Crystal; Symmetry; System; Method; Result
intermetallic Co3NiAl2; Cm; (100) plane strained biaxially by -0.8%; r²SCAN; "unit-cell parameter a 10.68 Å; b lattice parameter 2.647 Å; c lattice constant 5.083 Å; density ρ 6.840 g/cm^3; mean nearest-neighbour (NN) spacing 2.475 Å; minimum first-shell distance around Ni 2.463 Å"
Cs2SnClBr5; I4mm; -; TPSSh; calculated VBM–CBM gap 2.64 eV
Al6NP4As; P3m1; -; CHGNet 0.3.0 (machine-learned potential); average volume per atom 19.4 Å³/atom
Cs3ScF6; Fm-3m; -; HSE; calculated VBM–CBM gap 8.25 eV
HfTa2TiO8; P2/m; at 2.5 GPa; r²SCAN; "maximum first-shell bond length around hafnium 2.083 Å; relative volume change -1.095 %"
intermetallic Cu2CoAl3; P4/mmm; -; r²SCAN; formation enthalpy -0.36 eV/atom
Ba2MgSe2F2; P-4m2; -; r²SCAN; average volume per atom 24.6 Å³/atom
γ-molybdenum monocarbide; P-6m2; uniaxial [1-100] strain of +1%; r²SCAN; "average DOS within approximately ±0.2 eV of the Fermi level 0.198 states/eV per atom; average electron speed at the Fermi level 5.793 10⁵ m/s; energy relative to the unstrained structure 1.853 meV per atom; tension-positive uniaxial stress 5.673 GPa"